Computed values

Within HISS, the lithium-magnesium pair (Li(Ga)–Mg(Ga)) in wurtzite gallium mononitride (total magnetic moment 1 μB for q = 0 and 2 μB for q = -1, metastable configuration at q = -1) (remark: a lower electronic state was found; from an extrapolated curve; such barriers missed their lab check, and real ones can be far lower) is found to have a hole capture barrier Eb (classical, CCD, initial charge state q = -1) of 1.44 eV.